First-principles data

According to DFT-LDA, Cd₂SSe (space group C2/m) (remark: doubtful: it includes the strain energy of another functional's geometry) has an energy per atom referenced to the I41/amd atomic arrangement of -1.053 meV atom⁻¹.
At the DFT (r2SCAN) level, Pb₂STe (space group C2/m) shows an energy per atom referenced to the I41/amd atomic arrangement of -33.07 meV atom⁻¹.